Simulation summary

We ran DFT-r2SCAN on a free-standing (110) nanofilm (thickness 1.01 nm) of AlNb₃ (Pm-3n, cubic) (11 atomic planes, Nb termination top and bottom, bulk-truncated d_12(Nb–Al) = 0.92 Å, 300 K, I ∥ [1-10]) (remark: not checked against measurements; magnetic here, unlike the bulk, perhaps spuriously; functionals differ widely on its moments; another spin state competes) and found that its ballistic conductance normalised to width is 7.76 G₀/nm, its ballistic conductance per unit cross-sectional area is 0.594 ×10¹⁵ S/m², its conductance per unit cross section relative to bulk in the ballistic limit is 0.594, its electrical conductivity normalized to the bulk value for the same constant relaxation time is 0.522 and its percentage of ballistic conductance carried by majority-spin electrons is 47 %.
When a free-standing (110) nanofilm (thickness 1.86 nm) of RuSi (Pm-3m, cubic) (9-layer slab at 300 K, current in the [1-10] direction) is calculated with PBEsol on rescaled r2SCAN geometries (remark: not checked against measurements), the ballistic conductance normalised to width is 11.2 G₀/nm, the ballistic conductance per unit cross-sectional area is 0.467 ×10¹⁵ S/m², the conductance per unit cross section relative to bulk in the ballistic limit is 1.03 and the electrical conductivity normalized to the bulk value for the same constant relaxation time is 0.763.